DFT results

With HSE12, we obtain for hexagonal CsVI3 [#194] (remark: not the ground state) a magnetic moment of 0.60 μB per atom.
Calculations on monoclinic ordered Al0.25Ga0.75P0.5Sb0.5 [#6] with PET-OMAD-S (machine-learned potential) yield a formation energy of -0.24 eV per atom.
Calculations on Bi_Te (site 8 of 8) in trigonal W2TiMoTe8 [#156] (substituted fraction x = 1/24) with LDA yield a density of states within about 0.4 eV of the Fermi level of 0.392 states/eV per atom.
Calculations on orthorhombic LiCuZnHfS4 [#16] with LDA yield a transverse speed of sound in a polycrystal of 1.821 km/s and an elastic Debye temperature of 228.9 K.
Calculations on tetragonal AgBi2SbTe4 [#139] with r²SCAN yield a density of 7.673 g/cm³, a mean distance to the nearest neighbour of 3.106 Å, a lattice constant a of 6.348 Å, a lattice constant c of 12.44 Å, a mean distance from Sb to its 6 nearest neighbours of 3.157 Å and a mean distance from Bi to its 6 nearest neighbours of 3.153 Å.
Calculations on WMo2STe5 [Cm] with rev-vdW-DF2 yield a formation energy of -0.31 eV per atom.
Calculations on Ba3CaMg2 [P4/mmm] with GGA-PBEsol yield a density of states within about 0.4 eV of the Fermi level of 1.162 states/eV per atom.
With GGA-PBEsol, we obtain for the (010) surface of monoclinic ordered Hf0.5Ti0.5Ni [#11] (7.9 Å thick film) a surface energy of 2.28 J/m².
With HSE03, we obtain for Ca_i× in rhombohedral Ca3Cu4 [#148] (calculated in a cell of 28 atoms) (remark: doubtful: the cell, or its vacuum, may be too small for this result) a density of states within about 0.4 eV of the Fermi level of 0.441 states/eV per atom.
Calculations on Zr substituting for Sr in SrRuRhP2 [I-4m2] (1 in 5) with HSE (remark: doubtful: it includes the strain energy of another functional's geometry) yield a substitution energy of 2.24 eV.
Calculations on hexagonal La6AlTe2 [#189] with HSE yield a density of states within about 0.2 eV of the Fermi level of 1.080 states/eV per atom.
Calculations on V_Ir× (next to 2 Ir and 10 Ni) in orthorhombic Ir3Ni5 [#65] (calculated in a cell of 32 atoms) with r2SCAN+rVV10 yield a density of states within about 0.4 eV of the Fermi level of 1.455 states/eV per atom.